DFT results

r²SCAN+rVV10//rev-vdW-DF2 run on reaction C2* → 2 C* on Al-terminated D023-ZrAl3(110) (remark: the same calculation in rev-vdW-DF2 missed its lab check) finished: activation barrier from the adsorbed reactant = 1.71 eV
r²SCAN+rVV10 run on GaAs(110) (clean surface), etch step CH3Cl(g) → CH3 (on 1 As) + Cl (on 1 Ga) (CH3Cl breaking its C-Cl bond), simulation box with 1.35 nm² in-plane area (remark: not checked against measurements) finished: activation barrier (from the adsorbed state) = 0.60 eV, transition-state energy (relative to the separated reactants) = 0.08 eV, reverse barrier = 1.59 eV, overall barrier (largest rise from any state to a later one) = 0.60 eV
optB88-vdW on rev-vdW-DF2 geometries run on adsorbate-free Au(111) surface, ordered monolayer of the alcohol C4H10O (R-OH → RO* + ½ H2, R = butyl), 5.49 molecules per square nanometre, with 2 in the computational cell (remark: not checked against measurements; without the herringbone reconstruction) finished: reaction energy per molecule (from the uncoated surface and the gas, negative if favourable) = 0.44 eV
DD-RSH-CAM run on normal spinel Al2MgO4, Y(Al) (remark: a further charge may be stable) finished: highest stable charge = 1 e, lowest stable charge = -1 e
PBEsol ΔSCF on r²SCAN+rVV10 geometries run on bare GaN(10-10), Cl atom (bonded to N of the surface) of reacted Cl2 (split into Cl (on N) and Cl (on Ga)), coverage 1.01 per nm² (remark: not checked against measurements; other products may be lower; less sure, as electrons probably drifted into a level that the hole pulls down) finished: core-level Cl 2p3/2 binding-energy shift (relative to Cl bonded to Cl in gaseous Cl2) = -2.80 eV
rev-vdW-DF2 run on BH2 on N(CH3)2/Mo(110) at a precoverage of 4.5 N(CH3)2/nm², slab area 1.12 × 10⁻¹⁴ cm² per cell (remark: the layer rearranges into a higher form than its reference, and a lower one may exist) finished: shortest bond from adsorbate B to surface Mo = 2.17 Å, shortest bond from adsorbate H to surface Mo = 1.85 Å, longest B-H bond length within the adsorbate = 1.31 Å
r2SCAN run on substitutional Mg on the Hf site in an a-HfO2/a-SiO2 stack between TiN(001) electrodes with an excess of 1.7 O per nm², 2.5 Å from the electrode's outermost atomic layer at interface 1 with the amorphous HfO2, bonded to 1 N plus 6 O, 8.6×10¹³ cm⁻² (remark: one site in one model; not checked against measurements) finished: formation energy at the electrode's Fermi level (against hcp Mg and hcp Hf) = 1.15 eV
HSE06 on r²SCAN+rVV10 geometries run on polar orthorhombic (Pca21) Hf0.75Zr0.25O2 with Mg on 6.25% of the cation sites and compensating vacancies on 3.12% of the O sites, cell relaxed to zero stress, single Hf23Zr7Mg2O62 SQS, all units switched together via the tetragonal structure finished: computed band gap (at the transition state) = 5.66 eV
RPBE//rev-vdW-DF2 run on reaction CoCp2* → Co(cyclo[CCHCHCHCH])(Cp)* + H* on Co/Si-terminated CoSi(100) precovered with 2.6 N(CH3)2 per nm², slab area 1.56 × 10⁻¹⁴ cm² per cell (remark: any barrier to entering the layer is left out) finished: energy of the transition state relative to the gas-phase reactant = 1.15 eV
HSE06 run on Si vacancy decorated with 4 H atoms near the interface of Si4O5N2 on Si(001), 1.0 Å deep in Si, measured from interface 1 (remark: one site in one model) finished: net spin moment (charge state +2) = 0.00 μB
PBEsol run on a 3-atom Rh cluster on θ-TaN(0001), with a full layer of NH in the places of the next N, lowest form found, unreacted with the surface (remark: the same calculation in r2SCAN+rVV10 missed its lab check; the intact adatom is only metastable; an idealized termination) finished: binding energy per atom against isolated adatoms (positive if bound) = 1.76 eV
LC-ωPBE-D3(BJ)/SMD//B3LYP-D4 run on aqueous cleavage of the Si-Si bond of Si(OH)F-Si on an edge of a ten-atom silicon cage capped with H, as on a (100) face (a cluster model of silicon), by F⁻ with NH4⁺, 3 more waters included explicitly, 1 mol dm⁻³ etchant with its components already associated, proceeds associatively (remark: this method missed its lab check; the change with temperature is unreliable) finished: log10 of the Eyring rate per bond in s⁻¹ (80 °C, 1 mol/L of preassociated etchant) = 3.8
HSE06 run on MgZn7Se8 (F-43m), Re on Mg's site, an ordered alloy finished: lowest stable charge = 0.00 e
DD-PBE0 on HSE06 geometries run on β-Si3N4, Al(Si)-Al(Si) pair, Q = -1, S = 1/2, point group ~Cs finished: net spin on all the Al atoms = 0.00 electrons, net spin on all the N atoms = 0.99 electrons, net spin on all the Si atoms = 0.01 electrons
rev-vdW-DF2//r²SCAN+rVV10 run on O-covered InP(110) at a coverage of 4.1 O atoms/nm², starting from the clean surface, removal of one surface atom as In(g), periodic surface cell, 1.47 nm² in area (remark: not checked against measurements; a rebuilt layer, which a real surface needn't reach; an upper bound) finished: removal energy (at the easiest site found, with any ligands taken from the surface) = 3.23 eV
r²SCAN-D4/SMD//B3LYP-D4 run on B–O bond scission via acidic hydrolysis with H3O⁺(aq) in the B(OH)2–OSi(OH)3 cluster model of borosilicate glass, 6 additional explicit H₂O, etchant at 1 mol L⁻¹, associative reaction path (remark: this method missed its lab check; the change with temperature is unreliable; probably too high, as the hydronium must stay beside the bond) finished: log10 of the Eyring rate per bond in s⁻¹ (80 °C, 1 mol/L of etchant) = 4.4, log10 of the Eyring rate per bond in s⁻¹ (160 °C, 1 mol/L of etchant) = 4.0